{"compound": "PbN3Br", "space_group": "Pnma, no. 62", "system": "C at the N position (site 3 of 3), 1 out of 24", "method": "HSE06", "remark": "doubtful: it includes the strain energy of another functional's geometry", "substitutional energy [eV]": 2.43}
{"compound": "Rh3YP", "space_group": "I4mm, no. 107", "system": "Pt at the Rh position (12-fold site), 1 out of 15", "method": "PBEsol", "substitutional energy [eV]": -0.31}
{"compound": "CrMoC2", "space_group": "P-3m1, no. 164", "system": "vanadium at the Cr position (site 1 of 2), 1 out of 8", "method": "r2SCAN+rVV10", "substitutional energy [eV]": -0.89}
{"compound": "ZnGaInO4", "space_group": "R3m, no. 160", "system": "Rh at the Zn position, 1 out of 7", "method": "r2SCAN", "substitutional energy [eV]": 4.22}
{"compound": "ordered In0.375Ga0.375Al0.25As", "space_group": "Cm, no. 8", "system": "Be at the Al position (site 1 of 2), 1 out of 6", "method": "r2SCAN", "remark": "doubtful: it includes the strain energy of another functional's geometry", "substitutional energy [eV]": 1.47}
{"compound": "Sn2Pt4LaCa", "space_group": "P-6m2, no. 187", "system": "Cd at the Sn position, 1 out of 8", "method": "BEEF-vdW", "remark": "doubtful: it includes the strain energy of another functional's geometry", "substitutional energy [eV]": 0.46}
{"compound": "Zn7V", "space_group": "Fm-3m, no. 225", "system": "Mo at the vanadium position, 1 out of 4", "method": "r2SCAN-L", "remark": "doubtful: it includes the strain energy of another functional's geometry", "substitutional energy [eV]": -0.14}
{"compound": "FeAl6", "space_group": "Cmcm", "system": "Cd substituting for Al (site 1 of 3), 1 in 24", "method": "HSE06", "substitutional energy [eV]": 0.82}
{"compound": "Co8RhS8", "space_group": "I4/mmm, no. 139", "system": "Sn at the Co position, 1 out of 16", "method": "PBEsol", "substitutional energy [eV]": 3.43}
{"compound": "HfCaO3", "space_group": "Cmcm, no. 63", "system": "La at the Ca position (4-fold site), 1 out of 8", "method": "PBEsol", "substitutional energy [eV]": 0.85}
{"compound": "V3CaSb4", "space_group": "Fmmm, no. 69", "system": "Ge at the Sb position (6-fold site), 1 out of 16", "method": "r2SCAN", "substitutional energy [eV]": -0.54}
{"compound": "HfZr2TaSe8", "space_group": "C2/m", "system": "Cl substituting for Se (site 4 of 4), 1 in 16", "method": "HSE06+D3(BJ)", "remark": "doubtful: it includes the strain energy of another functional's geometry", "substitutional energy [eV]": -0.46}
{"compound": "L12 GaFe3", "space_group": "Pm-3m, no. 221", "system": "Ni at the Ga position, 1 out of 8", "method": "MACE-MPA-0 (machine-learned potential)", "substitutional energy [eV]": 0.64}
{"compound": "stibnite Sb2S3", "space_group": "Pnma, no. 62", "system": "Cd at the Sb position (3-fold site), 1 out of 16", "method": "HSE06+D3(BJ)", "remark": "doubtful: it includes the strain energy of another functional's geometry", "substitutional energy [eV]": 0.57}
{"compound": "stannite-type SnHgCu2Te4", "system": "Mn at the Hg position, 1 out of 4", "method": "HSE06", "remark": "doubtful: it includes the strain energy of another functional's geometry", "substitutional energy [eV]": -0.83}
{"compound": "damiaoite (In2Pt)", "system": "Mg at the In position, 1 out of 16", "method": "r2SCAN", "substitutional energy [eV]": -0.32}